DFT results

β-phase ZrF₄(100) with a single added ZrF₄ unit, reaction Zr* + 4 F* + HCOOH(g) → ZrF3(HCOO)(g) + HF(g) at the added Zr atom (originally bonded to 6 F), 1.54 nm² slab cell / ωB97M-V//r2SCAN+rVV10 (remark: r2SCAN+rVV10 missed its lab check on which materials etch) / net reaction energy per atom removed 2.25 eV
amorphous InGaZnO_x (In/Ga/Zn molar ratio 5/1/3), O atom (neighbours In at 2.10 Å (which has 5 O), In at 2.13 Å (6 O), In at 2.17 Å (6 O), In at 2.55 Å (6 O)), quenched sample no. 5, free of defects, convolved with a 1 eV broadening function, energies calibrated on the observed peak of ZnO / LAK with a full core hole on r2SCAN geometries (remark: such values missed their lab check; a learned potential made the glass) / O K-edge onset energy (σ = 0.25 Mb) 531.16 eV / center of gravity of the O K-edge absorption from 528 to 548 eV 538.17 eV / X-ray absorption peak energy Ep (O K edge, 1st of 2 peaks) 533.1 eV / E_peak (O K-edge XAS, 2nd of 2 peaks) 539.0 eV